DFT results

SrAg2PbS4 (space group I-42m), uniaxially strained by +1.5% along [100]
functional: PBEsol
density of states within about 0.2 eV of the Fermi energy: 0.536 states/eV per atom
elastic strain energy: 1.288 meV/atom
uniaxial stress σ (positive in tension): 1.218 GPa

Y6AlSn (space group P4/mmm), cell parameters taken from Sc6AlSn
functional: PBEsol
resistivity ρ at 300 K: 38.4 μΩ-cm